Simulation summary

| formula | system | theory | remark | quadrupole coupling C_Q of ¹⁷O [MHz] |
|---|---|---|---|---|
| a-InGaZnO4 cooled at a rate of 270 × 10¹² K/s | O atom (bonded to 3 Ga; 2.94 Å from the defect) at an O vacancy holding two H (charge 0; as two H on metals; the missing O was bonded to 2 Ga and 1 Zn; nearest metals Zn at 1.8 Å, Ga at 2.0 Å, Ga at 2.2 Å, In at 3.6 Å and Zn at 3.7 Å) | HSE06 on r²SCAN geometries | such values missed their lab check; a learned potential made the glass; includes a lasting rearrangement of the glass | 6.52 |